DFT results

r²SCAN+rVV10 with HSE06 band edges run on cubic Pt(111)/trigonal La2O2Se(0001) contact, fit 3 (remark: this method failed a lab check: a barrier's change between two metals on one substrate) finished: electron barrier = 2.31 eV, hole barrier = 0.951 eV
r²SCAN+rVV10 with HSE06 band edges run on cubic Pt(111)/rhombohedral Te4O9(0001) contact (remark: this method failed a lab check: a barrier's change between two metals on one substrate) finished: electron barrier = 0.416 eV, hole barrier = 3.20 eV
r²SCAN with HSE06 band edges run on CdS(0001)/ZrSi interface (remark: this method failed a lab check: a barrier's change between two contacts on one III–V crystal; this method failed a lab check: a barrier's change between two nitrides or other such compounds on Si or Ge) finished: electron barrier = -0.0462 eV, hole barrier = 2.21 eV
r²SCAN+rVV10 with HSE06 band edges run on P21/m ZrTe3(001) on F-43m BAs(110) (remark: this method failed a lab check: a barrier's change between two metals on one substrate) finished: electron barrier = 1.46 eV, hole barrier = 0.295 eV
r²SCAN+rVV10 with HSE06 band edges run on Fm-3m Co2MnSi(110) on I-42d ZnCN2(110) (remark: this method failed a lab check: a barrier's change between two metals on one substrate) finished: electron barrier = 2.78 eV, hole barrier = 2.14 eV
r²SCAN+rVV10 with HSE06 band edges run on P6/mmm TaB2(10-11) on C2/c Ba2ZnO3(001) (remark: this method failed a lab check: a barrier's change between two metals on one substrate) finished: electron barrier = 1.67 eV, hole barrier = 2.80 eV
r²SCAN+rVV10 with HSE06 band edges run on tetragonal TiAl(001)/tetragonal BaHCl(001) contact (remark: this method failed a lab check: a barrier's change between two metals on one substrate) finished: electron barrier = 0.750 eV, hole barrier = 3.68 eV
r²SCAN+rVV10 with HSE06 band edges run on Fm-3m Au(111) on P21/c La2Si2O7(001) (remark: this method failed a lab check: a barrier's change between two metals on one substrate) finished: electron barrier = 3.83 eV, hole barrier = 3.11 eV
r²SCAN+rVV10 with HSE06 band edges run on tetragonal PaAs2(001)/orthorhombic SrBi2Ta2O9(100) contact (remark: this method failed a lab check: a barrier's change between two metals on one substrate) finished: electron barrier = 0.304 eV, hole barrier = 3.43 eV
r²SCAN+rVV10 with HSE06 band edges run on cubic LaRu2(110)/orthorhombic YAlO3(001) contact (remark: this method failed a lab check: a barrier's change between two metals on one substrate) finished: electron barrier = 3.50 eV, hole barrier = 3.85 eV
r²SCAN+rVV10 with HSE06 band edges run on cubic Mo(100)/tetragonal CuGaSe2(110) contact, fit 3 (remark: this method failed a lab check: a barrier's change between two metals on one substrate) finished: electron barrier = 0.459 eV, hole barrier = 0.905 eV
r²SCAN+rVV10 with HSE06 band edges run on Ir(001)/SnO2(101) interface finished: electron barrier = 0.407 eV
r²SCAN with HSE06 band edges run on Si(111)/V interface finished: electron barrier = 0.544 eV, hole barrier = 0.575 eV; vs experiment: V on Si: Schottky barrier for electrons = 0.7 eV (n-type)
r²SCAN+rVV10 with HSE06 band edges run on Im-3m Na(100) on Fm-3m KH(100) (remark: this method failed a lab check: a barrier's change between two metals on one substrate) finished: electron barrier = 1.02 eV, hole barrier = 3.48 eV
r²SCAN+rVV10 with HSE06 band edges run on Im-3m Ta(110) on I-42d CuInS2(101) (remark: this method failed a lab check: a barrier's change between two metals on one substrate) finished: electron barrier = 0.255 eV, hole barrier = 0.933 eV
r²SCAN+rVV10 with HSE06 band edges run on tetragonal Ta2Si(211)/cubic FeSi(100) contact (remark: this method failed a lab check: a barrier's change between two metals on one substrate) finished: electron barrier = 0.781 eV, hole barrier = 0.675 eV
r²SCAN+rVV10 with HSE06 band edges run on orthorhombic RuB2(110)/monoclinic MgMoO4(110) contact (remark: this method failed a lab check: a barrier's change between two metals on one substrate) finished: electron barrier = 1.10 eV, hole barrier = 4.01 eV
r²SCAN+rVV10 with HSE06 band edges run on Im-3m Ta(100) on I41/a BaAu2O4(100), fit 2 (remark: this method failed a lab check: a barrier's change between two metals on one substrate) finished: electron barrier = 0.632 eV, hole barrier = 2.37 eV
r²SCAN+rVV10 with HSE06 band edges run on cubic MgAg(100)/cubic CaO(100) contact (remark: this method failed a lab check: a barrier's change between two metals on one substrate) finished: electron barrier = 0.492 eV, hole barrier = 4.82 eV
r²SCAN+rVV10 with HSE06 band edges run on P42/mnm TaO2(110) on C2/c ZnSiO3(100) (remark: this method failed a lab check: a barrier's change between two metals on one substrate) finished: electron barrier = 1.82 eV, hole barrier = 3.73 eV
r²SCAN+rVV10 with HSE06 band edges run on cubic YMg(110)/orthorhombic AlInN2(100) [wurtzite (11-20)] contact (remark: this method failed a lab check: a barrier's change between two metals on one substrate) finished: electron barrier = 0.261 eV, hole barrier = 2.25 eV
r²SCAN+rVV10 with HSE06 band edges run on hexagonal C(0001)/trigonal SnS2(0001) contact (remark: this method failed a lab check: a barrier's change between two metals on one substrate) finished: electron barrier = 0.257 eV, hole barrier = 2.03 eV
r²SCAN+rVV10 with HSE06 band edges run on cubic Ta(110)/monoclinic PrCuS2(001) contact (remark: this method failed a lab check: a barrier's change between two metals on one substrate; 4f levels left out) finished: electron barrier = 0.892 eV, hole barrier = 1.16 eV
r²SCAN+rVV10 with HSE06 band edges run on Ag(111)/TeO2(100) interface finished: electron barrier = 1.49 eV
r²SCAN+rVV10 with HSE06 band edges run on cubic Rh2P(110)/cubic Rb3AuO(110) contact (remark: this method failed a lab check: a barrier's change between two metals on one substrate) finished: electron barrier = 0.617 eV, hole barrier = 0.356 eV
r²SCAN+rVV10 with HSE06 band edges run on GaS monolayer/TiSe2 interface (remark: this method failed a lab check: a barrier's change between two contacts, against spectra) finished: electron barrier = 1.84 eV, hole barrier = 1.43 eV
r²SCAN with HSE06 band edges run on GaSb(001)/TaSi2 interface (remark: this method failed a lab check: a barrier's change between two contacts on one III–V crystal; this method failed a lab check: a barrier's change between two nitrides or other such compounds on Si or Ge) finished: electron barrier = 0.452 eV, hole barrier = 0.0857 eV
r²SCAN+rVV10 with HSE06 band edges run on cubic Ir(110)/cubic Dy2O3(110) contact (remark: this method failed a lab check: a barrier's change between two metals on one substrate; 4f levels left out) finished: electron barrier = 2.08 eV, hole barrier = 3.41 eV
r²SCAN+rVV10 with HSE06 band edges run on monolayer PtTe2 on Pt(111) (remark: this method failed a lab check: a barrier's change between two contacts, against spectra) finished: electron barrier = 0.994 eV, hole barrier = -0.343 eV
r²SCAN+rVV10 with HSE06 band edges run on hexagonal Mo2GaC(0001)/tetragonal ZrO2(001) contact (remark: this method failed a lab check: a barrier's change between two metals on one substrate) finished: electron barrier = 1.35 eV, hole barrier = 4.34 eV
r²SCAN+rVV10 with HSE06 band edges run on tetragonal MoO2(101)/orthorhombic NiFe2O4(011) [spinel (111)] contact (remark: this method failed a lab check: a barrier's change between two metals on one substrate) finished: electron barrier = 0.816 eV, hole barrier = 1.70 eV
r²SCAN+rVV10 with HSE06 band edges run on cubic Al(110)/rhombohedral RbIO3(11-20) contact (remark: this method failed a lab check: a barrier's change between two metals on one substrate) finished: electron barrier = 0.764 eV, hole barrier = 2.82 eV